Computed values

Compound  Space group  Functional  Bader volume averaged over Li sites [Å3]  Bader volume averaged over Be sites [Å3]  Bader volume averaged over B sites [Å3]  Bader volume averaged over O sites [Å3]
triclinic Li6Be3(BO3)4  P-1  DFT-r2SCAN  3.0  1.4  1.5  15.4